{"compound": "amorphous Ga-Zn oxide (Ga:Zn = 1:2)", "system": "O atom (neighbours Ga at 1.79 Å (which has 3 O), Zn at 1.94 Å (4 O), Zn at 1.96 Å (4 O); 3.13 Å from the defect) at an O vacancy (charge +1; the missing O was bonded to 1 Ga and 2 Zn; nearest metals Ga at 1.9 Å, Zn at 2.2 Å, Zn at 2.3 Å, Zn at 3.3 Å and Zn at 3.4 Å)", "method": "HSE06 on r2SCAN geometries", "remark": "not checked against measurements; a learned potential made the glass; this form is never the stable one in HSE06", "isotropic ¹⁷O hyperfine coupling [MHz]": -39.9, "principal ¹⁷O hyperfine value (smallest in size) [MHz]": -30.5, "principal ¹⁷O hyperfine value (middle in size) [MHz]": -31.1, "principal ¹⁷O hyperfine value (largest in size) [MHz]": -58.1}
{"compound": "Al(CH2CHCH2)I2 adsorbed on Al/Ir-terminated IrAl(110)", "method": "rev-vdW-DF2", "zero-point energy change on adsorption [eV]": 0.02, "net Bader charge on the adsorbate [e]": 0.38, "work function change on adsorption (one adsorbate per 1.02 nm²) [eV]": -0.80, "highest harmonic wavenumber of the adsorbate [cm-1]": 3039}
{"compound": "gaseous TiCl2(NEt2)", "system": "name: dichloro(diethylamido)titanium", "method": "binary-encounter-Bethe (BEB) theory on Hartree-Fock orbitals with an ωB97M-V threshold", "remark": "not checked against measurements; Hartree-Fock's electronic state may differ from DFT's", "electron-impact ionization rate coefficient (Maxwellian electrons, kT = 2 eV) [m³/s]": 4.5e-16, "electron-impact ionization rate coefficient (Maxwellian electrons, kT = 3 eV) [m³/s]": 3.7e-15, "electron-impact ionization rate coefficient (Maxwellian electrons, kT = 5 eV) [m³/s]": 2.5e-14, "electron-impact ionization rate coefficient (Maxwellian electrons, kT = 10 eV) [m³/s]": 1.4e-13}
{"compound": "In6 cluster on H-terminated Si(111) (one H per top Si atom)", "system": "lowest form found, unreacted with the surface", "method": "HSE06+D3(BJ)//r2SCAN+rVV10", "remark": "the same calculation in r2SCAN+rVV10 missed its lab check; a larger cell may hold a lower, longer shape", "binding energy per atom against free atoms (positive if bound) [eV]": 1.73}
{"compound": "supported Ag_3 cluster on bare WC(0001), W-terminated", "system": "lowest form found, unreacted with the surface", "method": "RPBE", "remark": "the same calculation in r2SCAN+rVV10 missed its lab check", "binding energy per atom against isolated adatoms (positive if bound) [eV]": -0.03, "energy to detach one atom as an isolated adatom [eV]": 0.04, "energy per atom relative to the bulk metal [eV]": -0.13, "binding energy per atom against free atoms (positive if bound) [eV]": 2.14}
{"compound": "clean W(110)", "system": "etch step NF3(g) → F (on 1 W) + NF2 (on 1 W) (NF3 breaking its N-F bond), 1.13 nm² cell", "method": "r2SCAN+rVV10", "F-N distance at the transition state (a bond that the reaction breaks) [Å]": 1.48, "lower bound on the transition state's imaginary frequency [cm-1]": 249}
{"compound": "otherwise adsorbate-free GaN(11-20) surface", "system": "reaction H2(g) + Cl* → H* + HCl(g) (exchange with a surface group; the molecule's H atom bonds to the surface group's Cl atom, and the rest of the molecule stays on the surface) at a surface Ga atom, a neighbouring N bears H, 1.14 nm² cell", "method": "ωB97M-V//r2SCAN+rVV10", "remark": "not checked against measurements; the saddle covers only part of the step", "activation barrier (from the adsorbed state) [eV]": 1.31, "transition-state energy (relative to the separated reactants) [eV]": 1.10, "reverse barrier (from an intermediate) [eV]": 0.87, "overall barrier (largest rise from any state to a later one, desorption included) [eV]": 1.37}
{"compound": "monoclinic P21/c ZrO2 co-doped with Ga (3.12%) and Ta (3.12%) on the cation sublattice", "system": "stress-free, one quasi-random Zr30GaTaO64 cell", "method": "r2SCAN+rVV10", "remark": "not checked against measurements", "mean optical permittivity": 4.90}
{"compound": "gas-phase reaction HfCp2Cl2 + HOSiH2OSiH2OH → Hf(OSiH2OSiH2OH)CpCl2 + CpH", "system": "second reactant: a molecular model of a pair of neighbouring silanols; surface modeled: silica", "method": "PW6B95-D3(BJ)//ωB97X-D3(BJ)", "remark": "not checked against measurements; a proton relay through the neighboring OH wasn't searched, and can be far lower", "activation enthalpy at 298 K (from separated reactants, singlet path) [kJ/mol]": 42.0}
{"compound": "unsupported (001) nanosheet comprising 6 cationic layers of orthorhombic Pca21-HfO2", "system": "polar axis c, 1×2 cell, with 2 × (OH⁻ added on the positive face and H⁺ added on the negative face), doped with 1 Ta for Hf and 1 N for O per 52 Å² cell, dopants in the outermost cation layer at the polarization's negative face", "method": "r2SCAN+rVV10", "remark": "not checked against measurements; includes a lasting rearrangement of the host", "shortest distance from Ta to N [Å]": 4.58, "mean change in the bond vectors far from the dopants [Å]": 0.02}
{"compound": "amorphous Si3N4 with 4.3 NH2 and 4.3 NH per nm²", "system": "reaction [C2H3O2]* + Ti(NMe2)4 → NMe2* + [C2H3O2]Ti(NMe2)3 (Ti(NMe2)4 = tetrakis(dimethylamido)titanium) at a full inhibitor layer of acetic acid (bound by AcOH + NH2* → C2H3O2* + NH3; 4.3 per nm²), less one molecule per cell,, 1.16 nm² cell, gas at 10 Pa", "method": "transition-state theory on ωB97M-V//r2SCAN+rVV10", "remark": "not checked against measurements; its edge-sharing tetrahedra may be unusually reactive; one patch of a glass that a learned potential made; the slab has a lower form; with estimated vibrations", "log10 of the net rate per site in s⁻¹, ignoring competing reactions (150 °C)": -25.4, "log10 of the net rate per site in s⁻¹, ignoring competing reactions (250 °C)": -21.3, "log10 of the net rate per site in s⁻¹, ignoring competing reactions (350 °C)": -18.5}
{"compound": "gas-phase reaction HfCp2(OtBu)2 → HfCp2(OtBu) + OtBu", "method": "PBE0-D3(BJ)", "remark": "not checked against measurements", "bond dissociation enthalpy at 298 K [kJ/mol]": 401.8, "reaction entropy at 298 K and 1 bar [J/(mol K)]": 205}
{"compound": "clean Ru(0001)", "system": "HfI4 adsorbed, 1.01 nm² cell, gas at 10 Pa", "method": "transition-state theory on rev-vdW-DF2//r2SCAN+rVV10", "remark": "this method missed its lab check on desorption", "log10 of the equilibrium fractional coverage by the intact molecule, ignoring reactions (250 °C)": 0.0}
{"compound": "gas-phase ion-pair formation e⁻ + P(iPr)Cl2 → P(iPr)Cl⁺ + Cl⁻ + e⁻", "method": "B2GP-PLYP-D3(BJ)//ωB97X-D3(BJ)", "remark": "not checked against measurements", "thermochemical threshold energy at 0 K [eV]": 7.80}
{"compound": "breaking of the germanium-germanium bond in Ge(GeH3)(OH)2-GeH3 (a molecular model of germanium) by liquid water", "system": "3 further explicit waters, in pure water, associative path", "method": "PBE0-D3(BJ)/SMD//B3LYP-D4", "remark": "this method missed its lab check; in ωB97M-V/SMD it lies below a neighboring minimum, so is no barrier from that side", "Gibbs energy of the first transition state relative to the separated reactants (Ge-O forms and H transfer, 25 °C) [kJ/mol]": 94.5, "Gibbs energy of the third transition state relative to the separated reactants (2 H transfers, 25 °C) [kJ/mol]": 123.1}
{"compound": "InGaZnO4 (amorphous, quench rate = 3 K/ps)", "system": "Zn atom (bonded to 4 O at 1.92 to 2.02 Å), defect-free, quenched sample 1", "method": "LAK on r2SCAN geometries", "remark": "such values missed their lab check; a learned potential made the glass", "quadrupole coupling C_Q of ⁶⁷Zn [MHz]": 13.8}